- Hf2Pt2S3Se5 in Cm: r2SCAN+D3(BJ) formation energy -0.98 eV atom⁻¹
- MgZn3Si4N8 in C2: PBEsol (remark: doubtful: it relaxed to a cell whose proportions differ from the given one's by over 8%) electron band mass 0.38 m₀
- rutile-type SiO2, (100) face, 10.5 Å film: MACE-MPA-0 (machine-learned potential) surface energy σ 0.96 J/m^2; vs measured: SiO2 (amorphous): mean surface energy = 0.26 J/m² (siloxane (Si-O-Si) surface)
- CuAlSSe in I212121, Zn substituting for Al, 25% Zn: LAK calculated largest eigenvalue gap in the neighborhood of the Fermi level 2.306 eV, calculated ε(lowest unoccupied) − ε(highest occupied) 0.000 eV